{"formula": "(11-20) BaSrPtSi surface", "sg": "No. 160", "case": "film 10.7 angstroms in thickness", "xc": "r2SCAN+SOC", "density of states within about 0.2 eV of the Fermi energy [states/eV per atom]": 0.738}
{"formula": "(100) SrMg2InSn surface", "sg": "No. 107", "case": "film 9.3 angstroms in thickness", "xc": "AM05", "remark": "doubtful: the k-mesh, or the interpolation on it, may be too coarse", "WF [eV]": 2.87}
{"formula": "Co2PtNi2Al5", "sg": "P4/mmm", "xc": "GGA-PBEsol", "heat of formation [eV/atom]": -0.69}
{"formula": "MgIn2SeSTe2", "sg": "No. 1", "xc": "r²SCAN", "G_VRH [GPa]": 14.64, "Young's modulus (Voigt–Reuss–Hill average) [GPa]": 37.46, "E_mix (ref. MgIn2Se2Te2 and MgIn2S2Te2, both C2) [meV per atom]": 0.284, "Poisson's ratio νH in the Hill approximation": 0.280, "longitudinal sound velocity vl (polycrystalline) [km s⁻¹]": 3.214, "aggregate shear-wave velocity VS [km s⁻¹]": 1.778}
{"formula": "NiTa2F12", "sg": "P-1", "case": "sheet, 1 layer", "xc": "HSE03", "maximum spin magnetic moment on a single atom [μB]": 1.809}
{"formula": "(010) FeBi2F8 surface", "sg": "No. 12", "case": "film 3.7 angstroms in thickness", "xc": "r²SCAN", "valence band maximum below the vacuum level [eV]": 4.38}
{"formula": "Sn2O3", "sg": "No. 12", "case": "isolated sheet, 1L nanosheet", "xc": "r2SCAN+D3(BJ)", "energy of cleavage [J m⁻²]": 0.34}
{"formula": "Ti2Sn", "sg": "P63/mmc", "case": "Cu substituting for Sn, 1 in 12", "xc": "r²SCAN", "density of states within about 0.4 eV of the Fermi energy [states/eV per atom]": 0.879}
{"formula": "Ni2Zn3Ge", "sg": "No. 227", "xc": "PET-OMat-S (machine-learned potential)", "heat of formation [eV/atom]": -0.22}
{"formula": "CsFeMo2O8", "sg": "No. 147", "case": "neutral native cesium interstitial, 36-atom host supercell", "xc": "PBEsol+DMFT", "remark": "not the ground state", "long-time d-shell moment in the paramagnet (maximum over sites) [μB]": 4.637, "maximum equal-time d-shell moment [μB]": 4.676}
{"formula": "ZrTa2Si2", "sg": "P4/mbm", "case": "Hf substituting for Zr, 1 in 6", "xc": "MACE-MPA-0 (machine-learned potential)", "ΔE_sub [eV]": -0.04}
{"formula": "Cs3Bi2Br9", "sg": "P-3m1", "case": "Cl substituting for Br (next to 1 Bi), 1 in 18", "xc": "vdW-DF", "ΔE_sub [eV]": -0.31}
{"formula": "(110) CaZnP surface", "sg": "No. 12", "case": "film 7.4 angstroms in thickness", "xc": "HSE", "valence band maximum below the vacuum level [eV]": 3.87}
{"formula": "VTaCSe2", "case": "bromine dopant on a selenium site (next to 3 Ta) in a sheet, dopant: Br, 25%", "xc": "GAM", "remark": "doubtful", "WF [eV]": 3.97}
{"formula": "(010) Nb2Ni2GeSi surface", "sg": "No. 26", "case": "film 21.3 angstroms in thickness", "xc": "r2SCAN+rVV10", "E_surf [J m⁻²]": 2.76}
{"formula": "La5NO2S4", "sg": "No. 2", "xc": "r²SCAN", "calculated largest energy gap near the Fermi level [eV]": 1.710, "calculated E_gap (HOMO-LUMO) [eV]": 1.710}